Computed values

Calculations on the SnPbSTe (010) surface (Cm, monoclinic) (6.4 Å slab) with HSE06 yield an average nearest-neighbour interatomic distance of 2.710 Å, a distance between the top and bottom atomic planes of the slab of 4.495 Å and a shortest interatomic distance of 2.374 Å.

Calculations on the (100) surface of WPd3 (Pmmn) (4.5 Å film) with r2SCAN yield an average nearest-neighbour interatomic distance of 2.551 Å, a distance between the top and bottom atomic planes of the slab of 2.655 Å and a shortest interatomic distance of 2.520 Å.